Simulation summary

Within r2SCAN meta-GGA, Pt at the Rh/SiO2 coincidence phase boundary, (111) plane of Rh against the O-terminated (0001) plane of α-quartz SiO2 (most stable site, one solute atom per 0.81 nm², matched at 13:4 surface cells, rotated by 13.9°, SiO2 strained by -1.5% and -1.5%) (remark: an idealized interface, with no sites tried inside the SiO2) is found to have a shortest Pt-Rh distance from the solute of 2.66 Å, a shortest Pt-O distance from the solute of 3.04 Å, a shortest Pt-Si distance from the solute of 3.43 Å, a Bader charge of the Pt solute of -0.22 e and a Voronoi volume of the Pt solute of 16.3 Å³.